DFT results

compound & space group & case & theory & electron affinity χ [eV] \\
\hline
monoclinic Ca$_{2}$MoO$_{5}$(100) slab & C2, no. 5 & d$_{slab}$ = 8.6 Å & HSE06 hybrid DFT & 1.88 \\
monoclinic Pb$_{2}$CdSeTe$_{2}$(110) slab & C2/m, no. 12 & d$_{slab}$ = 4.2 Å & GGA-PBEsol & 3.41 \\
Na2AgPO4 & I-42m & (100) surface, 9.6 Å film & HSE06 hybrid DFT & 3.09 \\
Cd2OS & I-42d & (110) surface, 3.9 Å film & HSE06 hybrid DFT & 3.82 \\